Computed values

Mo1 Ni1 Si1 in No. 63 by r2SCAN meta-GGA -> formation energy per atom -0.51 eV atom⁻¹